{"formula": "Sm3Co11B4", "sg": "#191", "xc": "DFT (r2SCAN)", "remark": "4f levels left out", "calculated band gap [eV]": 0.00}
{"formula": "Rb2SrBe2H8", "sg": "#166", "xc": "hybrid DFT (HSE06)", "calculated band gap [eV]": 5.40}
{"formula": "SrCa2MgF8", "sg": "#10", "xc": "DFT (r2SCAN)", "calculated band gap [eV]": 7.46}
{"formula": "C8H12Cd2O11", "sg": "#2", "xc": "hybrid DFT (HSE06)", "calculated band gap [eV]": 6.16}
{"formula": "Na3Ni3AsO8", "sg": "#2", "xc": "hybrid DFT (HSE06)", "calculated band gap [eV]": 1.62}
{"formula": "Ba3PbBi6Se13", "sg": "#11", "xc": "r2SCAN+rVV10", "calculated band gap [eV]": 0.81}
{"formula": "ZnGaAlSe4", "sg": "#82", "xc": "hybrid DFT (HSE06)", "calculated band gap [eV]": 3.00}
{"formula": "Ni5Ga2Te4", "sg": "#164", "xc": "hybrid DFT (HSE06)", "calculated band gap [eV]": 0.00}
{"formula": "RbKMo2N4", "sg": "I-4", "xc": "hybrid DFT (HSE06)", "calculated band gap [eV]": 0.00}
{"formula": "RbNa2GaI4", "sg": "#10", "xc": "hybrid DFT (HSE06)", "calculated band gap [eV]": 3.64}
{"formula": "AgNiTc2O8", "sg": "#12", "xc": "r2SCAN+U", "calculated band gap [eV]": 0.00}
{"formula": "Ti2MoNi", "sg": "#123", "xc": "DFT (r2SCAN)", "calculated band gap [eV]": 0.00}
{"formula": "Ca2NbMoO6", "sg": "C2/m", "xc": "hybrid DFT (HSE06)", "calculated band gap [eV]": 1.85}
{"formula": "La2NiPdO6", "sg": "#12", "xc": "hybrid DFT (HSE06)", "calculated band gap [eV]": 2.89}
{"formula": "La2Pd4CuAs3", "sg": "P-4m2", "xc": "DFT (r2SCAN)", "calculated band gap [eV]": 0.00}
{"formula": "Hf6MoFe5", "sg": "#65", "xc": "DFT (r2SCAN)", "calculated band gap [eV]": 0.00}